First-principles data

compound & symmetry & theory & bulk modulus K [GPa] \\
\hline
Ta3VC4 & Pm-3m, No. 221 & BEEF-vdW & 314 \\
ordered In0.75Ga0.25As0.5Sb0.5 & Cm, No. 8 & PBEsol & 51 \\
RhPt2Cu & Pmmm, No. 47 & PBEsol & 258 \\
PtSn3S8 & R-3m, No. 166 & PBEsol & 43 \\
MoTiCN & P2/m & PET-OMat-S (machine-learned potential) & 282 \\
ScAgSi & P-6m2, No. 187 & HSE06 & 104 \\
ordered Mg0.25Zn0.25Hg0.5Se0.25Te0.75 & Pmm2, No. 25 & MACE-MPA-0 (machine-learned potential) & 38 \\
Ti4N3 & Cmmm & PBEsol & 241 \\
Rb2KAu3Bi2 & R-3m, No. 166 & HSE12s & 16 \\
Mg2HgZn2S5 & R3m & PBEsol & 64 \\
Ca3GaN3 & P4/mmm, No. 123 & rev-vdW-DF2 & 75 \\
ordered In0.25Ga0.75N & P-43m, No. 215 & PBEsol & 171 \\
C3Ge2Si & Imm2, No. 44 & PET-MAD-S 1.6 (machine-learned potential) & 172 \\
Rb2SnH6 & P-3m1, No. 164 & MACE-MPA-0 (machine-learned potential) & 17 \\
ZrWGe & P-62m & PBEsol & 192 \\
Ba3Pb2SnS6 & C2 & PBEsol & 41 \\
ordered Mg0.5Cd0.5GeBi2 & I-4, No. 82 & PET-OMat-S (machine-learned potential) & 33 \\
Sc2SbTe & P4/mmm, No. 123 & HSE06 & 72 \\
KNbF6 (potassium hexafluoroniobate) & Fm-3m, No. 225 & PBEsol & 17 \\
ordered WSi0.5Ge0.5 & P2/m, No. 10 & PET-OMAD-S (machine-learned potential) & 198 \\
ordered Ba0.75Sr0.25AgP0.5As0.5 & Cm, No. 8 & PET-OMat-S (machine-learned potential) & 48 \\
ZrTi2C & Cmmm & PBEsol & 131 \\
LiScPd2 & P4/mmm, No. 123 & PET-OMAD-S (machine-learned potential) & 103 \\
PbHgSn2Se4 & Pmmm, No. 47 & PBEsol & 58 \\